DFT results

scalar-relativistic r2SCAN gives an isolated pair of neutral Sc and La atoms (lowest electronic state found, relative to the separate atoms) (remark: not checked against measurements; r2SCAN's free La atom has a configuration that isn't the lowest in CCSD(T)) an interatomic potential at 1 Å of 168.6 eV, an interatomic potential at 1.1 Å of 109.9 eV, an interatomic potential at 1.2 Å of 73.07 eV, an interatomic potential at 1.3 Å of 48.86 eV, an interatomic potential at 1.4 Å of 32.35 eV and an interatomic potential at 1.5 Å of 21.23 eV.
DFT-r2SCAN gives an O atom (bonded to 3 In and 1 Zn; 3.83 Å from the defect) at an O vacancy holding one H (charge -1; as H on metal; the missing O was bonded to 4 In; nearest metals In at 1.7 Å, In at 2.2 Å, In at 2.3 Å, In at 2.6 Å and In at 3.7 Å) in amorphous mixed oxide of indium, gallium and zinc in the atomic proportions 5:1:6 (remark: such values missed their lab check; a learned potential made the glass; it may ionize in a larger cell; metals trap two of the electrons, and in HSE06 such forms are almost never as stable as charge +1) a nuclear quadrupole coupling constant C_Q of ¹⁷O of 0.77 MHz and a η (EFG) of 0.42.
DFT-r2SCAN gives Si-site Mo at the Si-core 90° partial (Shockley type, basal plane) in carborundum in P63mc (4H polytype, Burgers vector 1/3⟨1-100⟩, line along ⟨11-20⟩, glide plane (0001), core structure: glide set, with the double-period reconstruction, one defect per 12.3 Å of line) (remark: this method missed its lab check in Si) a segregation energy to the dislocation for charge state 0, sign chosen so that positive means attraction of 1.11 eV and a segregation energy to the dislocation for charge state +1, sign chosen so that positive means attraction of 1.24 eV.
DFT-HSE06 predicts that Cu on Hf's site in monoclinic HfO2 in P21/c (charge -1, spin 1, about C1 symmetry, nucleus: O with 3 Hf at 2.11 to 2.21 Å and 1 Cu at 2.31 Å, 2.31 Å from the atom with the most spin) (remark: the ground state is unsure) has a l = 1 component of the spin population in the atom's PAW sphere of 0.052 electrons.
r2SCAN+rVV10 gives Hf(NO3)4 adsorbed on amorphous Si3N4, surface groups: 4.3 NH2/nm² + 4.3 NH/nm² (supercell area of 1.16 nm²) (remark: not checked against measurements; one patch of a glass that a learned potential made; the slab has a lower form) a molecular ΔE_ads (negative for binding) of -1.89 eV.
DFT-HSE06 gives the point defect Mo_C in diamond (carbon) (charge state 0, 2 unpaired spins) (remark: from a small supercell, whose images affect the defect strongly) a shortest Mo–C distance around Mo (×4) of 1.85 Å and a stretching force constant between molybdenum and each of its 4 nearest carbon atoms of 32.3 eV/Å².
DFT-r2SCAN predicts that a Si dangling bond (backed by three O) with added F near the interface of SiO2 on Si(110) (a-SiO2 side of interface 2, d = 4.3 Å) (remark: one site in one model; the site was built around H, so may be tight; a lower structure may be missing; not checked against measurements) has a binding energy (positive if bound) relative to interstitial F 5.9 Å into the amorphous SiO2 (Fermi level at the VBM of Si) of 3.65 eV, a binding energy (positive if bound) relative to interstitial F 5.9 Å into the amorphous SiO2 (Fermi level at mid-gap of Si) of 3.65 eV and a binding energy (positive if bound) relative to interstitial F 5.9 Å into the amorphous SiO2 (Fermi level at the CBM of Si) of 3.44 eV.
PBEsol ΔSCF on r2SCAN+rVV10 geometries predicts that a Cr atom (in C5CrO5; bonded to 5 C and O, and to 2 Al of the surface) of reacted Cr(CO)6 (split into C5CrO5 (on Al and Ru) and CO (on Al and Ru)) on pristine RuAl (110) facet (coverage = 1.00/nm2) (remark: not checked against measurements; other products may be lower; less sure for a transition metal in a compound) has a Cr 2p3/2 binding energy shift relative to Cr bonded to 6 C in gas-phase Cr(CO)6, with the work function of the adsorbate-free surface added of -3.02 eV.